DFT results

1. bare Cu(111), reaction Ru(dmpd)2 → C14H21Ru* + H* (by C-H scission; Ru(dmpd)2 = bis(2,4-dimethylpentadienyl)ruthenium) at a full inhibitor layer of butanethiol (bound by BuSH → C4H9S* + ½ H2; 6.1 per nm²), less one molecule per cell,, 1.48 nm² cell: r²SCAN+rVV10 (remark: a surface atom is drawn up, over an unknown barrier; an unconfirmed saddle) Bader charge of the reacting Cu atom at the transition state 0.46 e, Bader charge of the reacting C atom at the transition state -0.15 e, Bader charge of the reacting H atom at the transition state -0.07 e